Calculated properties

- monoclinic ZrO$_{2}$, oxygen divacancy (V$_\text{O}$–V$_\text{O}$), charge +1, spin 1/2, on the O site with 4 Zr at a mean 2.21 Å and the O site with 3 Zr at a mean 2.09 Å, about C1 symmetry, nucleus: Zr with 7 O at 2.06 to 2.27 Å, 3.41 Å from the atom with the most spin: hybrid DFT (HSE06) (remark: hardly checked against measurements for such a metal; much of the isotropic part may be the PAW potential's error; the isotropic part is numerically unsure by about 3 MHz; the orbital term is left out, and may be large; the isotropic part lacks core polarization) ⁹¹Zr Fermi contact term A$_{iso}$ -6.98 MHz